Calculated properties

With rev-vdW-DF2, we obtain for a single Sn adatom on monolayer 1T-SnS2 (unreacted with the surface) (remark: the same calculation in r2SCAN+rVV10 missed its lab check; the program warned about an electronic state) a binding energy against the free atom (positive if bound) of 2.87 eV.
Calculations on one Zn adatom on pristine θ-TaN(0001) with Ta termination (not reacted with the substrate) with PBEsol (remark: the same calculation in r2SCAN+rVV10 missed its lab check) yield a binding energy against the free atom (positive if bound) of 2.07 eV.
Calculations on a single Ag adatom on β-Si3N4(10-10) with 4.5 NH2 and 4.5 NH per nm² (not reacted with the substrate) with rev-vdW-DF2 (remark: the same calculation in r2SCAN+rVV10 missed its lab check) yield a binding energy against the free atom (positive if bound) of 0.54 eV.
Calculations on an isolated Pd adatom on the bare RuO₂(110) surface (not reacted with the substrate) with r2SCAN+rVV10 (remark: this method missed its lab check; the slab's magnetism may be an artefact) yield a binding energy against the free atom (positive if bound) of 2.61 eV.
Calculations on a single Mg adatom on α-cristobalite SiO2(101) with 2.4 OSiMe3 and 2.4 OH per nm² (unreacted with the surface) with PBEsol (remark: the same calculation in r2SCAN+rVV10 missed its lab check; an atom lies within the surface) yield a binding energy against the free atom (positive if bound) of 0.11 eV.